* Y2Cu2Ga (Cmmm): MACE-MPA-0 (machine-learned potential) volume per atom 20.3 A^3/atom
* MoVSi₄ (C2/m): PBEsol+DMFT calculated band gap 0.00 eV